Simulation summary

crystal; symmetry; system; functional; remark; result
SnGeSSe; Pm; +2.25% shear strain between [100] and [001]; GLLB-SC; -; electron effective mass m* 0.31 m_e
ruthenium titanium tantalum oxide (RuTiTaO6); No. 102; -; PET-OMat-S (machine-learned potential); -; "C44 97.05 GPa; polycrystalline Poisson's ratio ν (Hill average) 0.299; speed of sound (longitudinal, polycrystalline) 6.969 km/s; polycrystalline transverse sound velocity 3.732 km/s; θD from elastic constants 554.1 K"
Pd-Mg-Al compound Pd4Mg3Al; No. 229; -; HSE06 hybrid DFT; -; theoretical energy band gap 0.00 eV
Y-Zr-Rh compound Y3ZrRh4; No. 123; -2% biaxial strain in the (001) plane; DFT (PBEsol); -; volume 18.5 Å³ per atom
Pd-Au-In compound Pd3Au3In2; No. 47; -1.5% uniaxial strain along [001]; r2SCAN meta-GGA; -; theoretical energy band gap 0.00 eV
MgMn2SiO6; No. 146; -; MACE-MPA-0 (machine-learned potential); not the ground state; bulk modulus K 161 GPa
AgCu7; P2/m; -; DFT (PBEsol); -; volume 12.1 Å³ per atom
Ta2P; I4/mcm; -; PET-MAD-S 1.6 (machine-learned potential); -; softest optical mode frequency at q = 0 (negative if unstable) 101.4 cm-1
Pt-Ag-Cu compound Pt3AgCu4; No. 25; -; r2SCAN meta-GGA; -; volume 13.8 Å³ per atom
AgPS; No. 62; at 2 GPa; HSE06 hybrid DFT; -; theoretical min. direct gap 1.090 eV
Mg-Ru-Cu-Zn compound MgRuCuZn; No. 47; -; WC; -; "density of states N(E) averaged over approximately EF ± 0.2 eV 0.434 states/eV per atom; avg. Fermi velocity vF 4.281 10⁵ m/s"
lead beryllium zinc telluride (PbBeZn2Te4); No. 156; -; HSE12; -; theoretical energy band gap 1.14 eV
Rb-K-Cu-Bi compound Rb2KCu3Bi2; No. 166; -; HSE06 hybrid DFT; -; "calculated density 5.186 g cm⁻³; average nearest-neighbor distance ⟨dNN⟩ 3.067 angstrom; unit-cell edge length a 6.369 angstrom; unit-cell parameter c 22.39 angstrom; avg. NN distance at the Bi site (3 neighbors) 2.614 angstrom"
Ca2Cu3As; R-3m; -; DFT (PBEsol); -; heat of formation -0.30 eV atom⁻¹
C18H8N4S2; C2/m; at 1 GPa; r²SCAN+D3(BJ); -; "unit-cell edge length a 9.219 angstrom; b-axis length 17.02 angstrom; unit-cell parameter c 4.049 angstrom; calculated density 1.800 g cm⁻³; average nearest-neighbor distance ⟨dNN⟩ 1.243 angstrom; average distance from the S site to the atoms in its nearest-neighbour shell 1.662 angstrom"
sodium barium lanthanum bromide (NaBaLaBr6); No. 143; -; MACE-MPA-0 (machine-learned potential); -; "arithmetic mean of the Voigt and Reuss shear moduli 12.67 GPa; Young's modulus (Voigt–Reuss–Hill average) 33.00 GPa; C11 40.93 GPa; C12 17.82 GPa; C13 22.99 GPa; C33 42.39 GPa"